| Compound | Space group | Theory | Result |
|---|---|---|---|
| Cu2PuSi2 | I4/mmm | r2SCAN | single-crystal elastic constant C11 218 GPa; single-crystal elastic constant C12 49.3 GPa; single-crystal elastic constant C13 83.2 GPa; single-crystal elastic constant C33 214 GPa; single-crystal elastic constant C44 100 GPa; single-crystal elastic constant C66 72.6 GPa |
| CuIrO6Zn2 | P21/c | r2SCAN | single-crystal elastic constant C44 56.2 GPa; single-crystal elastic constant C55 75.4 GPa; single-crystal elastic constant C66 87.9 GPa; single-crystal elastic constant C15 17.7 GPa; single-crystal elastic constant C25 9.8 GPa; single-crystal elastic constant C35 2.3 GPa |
| AgSn2As3 | Cc | r2SCAN+rVV10 | single-crystal elastic constant C46 -6.9 GPa |
| Hf2PZn | P21/m | r2SCAN | single-crystal elastic constant C44 149 GPa; single-crystal elastic constant C55 81.9 GPa; single-crystal elastic constant C66 83.2 GPa; single-crystal elastic constant C15 -19.6 GPa; single-crystal elastic constant C25 13.8 GPa; single-crystal elastic constant C35 -4.3 GPa |
| Cs2O2Pb | P-1 | r2SCAN+rVV10 | single-crystal elastic constant C11 46.8 GPa; single-crystal elastic constant C12 15.3 GPa; single-crystal elastic constant C13 18.2 GPa; single-crystal elastic constant C22 33.1 GPa; single-crystal elastic constant C23 12.9 GPa; single-crystal elastic constant C33 33.6 GPa |
| C22H26Br2N2O2 | P-1 | r2SCAN+rVV10 | single-crystal elastic constant C24 -1.7 GPa; single-crystal elastic constant C25 0.7 GPa; single-crystal elastic constant C26 1.8 GPa; single-crystal elastic constant C34 -11.6 GPa; single-crystal elastic constant C35 -6.2 GPa; single-crystal elastic constant C36 3.3 GPa |
| Sc4Ru2PdIn | R-3m | r2SCAN | single-crystal elastic constant C11 182 GPa; single-crystal elastic constant C12 102 GPa; single-crystal elastic constant C13 91.8 GPa; single-crystal elastic constant C33 190 GPa; single-crystal elastic constant C44 44.2 GPa; single-crystal elastic constant C14 -7.0 GPa |
| CSbZr3 | Cmcm | r2SCAN | single-crystal elastic constant C11 245 GPa; single-crystal elastic constant C12 96.3 GPa; single-crystal elastic constant C13 92.9 GPa; single-crystal elastic constant C22 176 GPa; single-crystal elastic constant C23 108 GPa; single-crystal elastic constant C33 284 GPa |
| Al3Au2Y3 | P-62m | r2SCAN | single-crystal elastic constant C11 112 GPa; single-crystal elastic constant C12 63.3 GPa; single-crystal elastic constant C13 77.3 GPa; single-crystal elastic constant C33 93.9 GPa; single-crystal elastic constant C44 63.7 GPa |
| Fe5B3 | I4/mcm | r2SCAN | single-crystal elastic constant C11 412 GPa; single-crystal elastic constant C12 126 GPa; single-crystal elastic constant C13 150 GPa; single-crystal elastic constant C33 362 GPa; single-crystal elastic constant C44 178 GPa; single-crystal elastic constant C66 148 GPa |
| SrLa5In3 | P-62m | r2SCAN | single-crystal elastic constant C11 68.9 GPa; single-crystal elastic constant C12 35.1 GPa; single-crystal elastic constant C13 18.1 GPa; single-crystal elastic constant C33 73.7 GPa; single-crystal elastic constant C44 21.1 GPa |
| CaLa2ScTe4 | P2/m | r2SCAN+rVV10 | single-crystal elastic constant C11 91.8 GPa; single-crystal elastic constant C12 27.5 GPa; single-crystal elastic constant C13 48.2 GPa; single-crystal elastic constant C22 91.5 GPa; single-crystal elastic constant C23 49.9 GPa; single-crystal elastic constant C33 76.1 GPa |
| AgBiGe2S6 | C2/c | r2SCAN | single-crystal elastic constant C11 78.3 GPa; single-crystal elastic constant C12 35.0 GPa; single-crystal elastic constant C13 29.7 GPa; single-crystal elastic constant C22 55.1 GPa; single-crystal elastic constant C23 37.7 GPa; single-crystal elastic constant C33 81.8 GPa |
| HoZnIn | P63/mmc | r2SCAN | single-crystal elastic constant C11 157 GPa; single-crystal elastic constant C12 47.2 GPa; single-crystal elastic constant C13 45.5 GPa; single-crystal elastic constant C33 91.7 GPa; single-crystal elastic constant C44 58.5 GPa |
| Ca2F6Zn | P21/c | r2SCAN | single-crystal elastic constant C46 3.8 GPa |
| Al2GaMgZn | I4mm | r2SCAN | single-crystal elastic constant C11 140 GPa; single-crystal elastic constant C12 45.4 GPa; single-crystal elastic constant C13 22.4 GPa; single-crystal elastic constant C33 193 GPa; single-crystal elastic constant C44 40.9 GPa; single-crystal elastic constant C66 20.6 GPa |
| Ba3Pt7B2 | R-3m | r2SCAN | single-crystal elastic constant C11 210 GPa; single-crystal elastic constant C12 86.5 GPa; single-crystal elastic constant C13 81.7 GPa; single-crystal elastic constant C33 190 GPa; single-crystal elastic constant C44 36.5 GPa; single-crystal elastic constant C14 5.3 GPa |
| lanthanum ytterbium oxide perovskite | - | r2SCAN | single-crystal elastic constant C44 69.3 GPa; single-crystal elastic constant C55 66.2 GPa; single-crystal elastic constant C66 79.3 GPa |
| C2Nb2Ta | Immm | r2SCAN | single-crystal elastic constant C44 95.2 GPa; single-crystal elastic constant C55 158 GPa; single-crystal elastic constant C66 128 GPa |
| Ag2CuSc | I-4m2 | r2SCAN | single-crystal elastic constant C11 132 GPa; single-crystal elastic constant C12 86.1 GPa; single-crystal elastic constant C13 94.6 GPa; single-crystal elastic constant C33 135 GPa; single-crystal elastic constant C44 64.4 GPa; single-crystal elastic constant C66 45.4 GPa |
| CoS5Y6 | C2/m | r2SCAN | single-crystal elastic constant C46 14.3 GPa |
| Ag2CuIn4 | C2/m | r2SCAN | single-crystal elastic constant C11 85.8 GPa; single-crystal elastic constant C12 59.1 GPa; single-crystal elastic constant C13 63.2 GPa; single-crystal elastic constant C22 88.5 GPa; single-crystal elastic constant C23 48.6 GPa; single-crystal elastic constant C33 92.8 GPa |
| Pd4PtBi2 | C2/m | r2SCAN | single-crystal elastic constant C11 169 GPa; single-crystal elastic constant C12 112 GPa; single-crystal elastic constant C13 109 GPa; single-crystal elastic constant C22 142 GPa; single-crystal elastic constant C23 117 GPa; single-crystal elastic constant C33 163 GPa |
| S8V9 | P1 | r2SCAN | single-crystal elastic constant C45 -0.1 GPa; single-crystal elastic constant C46 2.0 GPa; single-crystal elastic constant C56 0.0 GPa |
| PbSe3 | Pnma | r2SCAN+rVV10 | single-crystal elastic constant C11 21.7 GPa; single-crystal elastic constant C12 25.1 GPa; single-crystal elastic constant C13 21.5 GPa; single-crystal elastic constant C22 78.7 GPa; single-crystal elastic constant C23 26.3 GPa; single-crystal elastic constant C33 42.6 GPa |
| Si(NH3)2F4·2NH3 | Cmce | r2SCAN+rVV10 | single-crystal elastic constant C44 5.2 GPa; single-crystal elastic constant C55 4.1 GPa; single-crystal elastic constant C66 7.8 GPa |
| C2In2NbTi3 | P3m1 | r2SCAN | single-crystal elastic constant C11 306 GPa; single-crystal elastic constant C12 77.9 GPa; single-crystal elastic constant C13 73.2 GPa; single-crystal elastic constant C33 272 GPa; single-crystal elastic constant C44 99.5 GPa; single-crystal elastic constant C14 -4.1 GPa |
| C3Ta2Y2 | C2/m | r2SCAN | single-crystal elastic constant C46 14.6 GPa |
| Sr5AgO6 | C2/m | r2SCAN | single-crystal elastic constant C11 141 GPa; single-crystal elastic constant C12 58.6 GPa; single-crystal elastic constant C13 55.4 GPa; single-crystal elastic constant C22 163 GPa; single-crystal elastic constant C23 65.0 GPa; single-crystal elastic constant C33 157 GPa |
| CuNb2O9Sr3 | C2/m | r2SCAN | single-crystal elastic constant C44 59.1 GPa; single-crystal elastic constant C55 58.6 GPa; single-crystal elastic constant C66 71.2 GPa; single-crystal elastic constant C15 18.9 GPa; single-crystal elastic constant C25 11.3 GPa; single-crystal elastic constant C35 32.3 GPa |
| C10H10Br8N2Sn | P-1 | r2SCAN+rVV10 | single-crystal elastic constant C44 9.9 GPa; single-crystal elastic constant C55 5.1 GPa; single-crystal elastic constant C66 6.9 GPa; single-crystal elastic constant C14 -1.6 GPa; single-crystal elastic constant C15 -1.2 GPa; single-crystal elastic constant C16 0.3 GPa |
| NiF3 | C2/m | r2SCAN+U+rVV10 | single-crystal elastic constant C11 121 GPa; single-crystal elastic constant C12 43.5 GPa; single-crystal elastic constant C13 17.9 GPa; single-crystal elastic constant C22 117 GPa; single-crystal elastic constant C23 8.1 GPa; single-crystal elastic constant C33 37.7 GPa |